rSCAN run on CdGeO6SiZn [R3] (remark: doubtful) finished: directionally averaged hole effective mass (harmonic mean) = 2.658 m_e